{"compound": "(010) SrPtIn₂ surface", "space_group": "Cmcm", "system": "outermost layer Sr, subsurface 2 In", "method": "r²SCAN", "change in distance of the outermost Sr atoms from the slab midplane on relaxation [Å]": -0.15}